- SnPS3 [C2/m]: rev-vdW-DF2 formation energy from the elements -0.41 eV per atom
- Nb2S2SeTe [P3m1]: vdW-DF formation energy from the elements -0.88 eV per atom